DFT results

a-InGaZnO4 at a low density of 4.75 g/cm³, Ga atom (neighbours O at 1.79, 1.82, 1.82 and 1.92 Å; nearest metal Zn at 2.94 Å; 2.55 Å from the defect) at interstitial H (charge +1; as a hydroxyl; nearest metals Ga at 2.6 Å, In at 2.8 Å, Ga at 2.9 Å, Zn at 3.0 Å and Zn at 3.4 Å) by r2SCAN (remark: such values missed their lab check; a learned potential made the glass) → C_Q(⁷¹Ga) 24.8 MHz, quadrupolar asymmetry 0.18